Calculations on Ru$_{2}$VIn (Fm$\bar{3}$m) with r²SCAN yield a magnetization M of 0.00 μB per atom.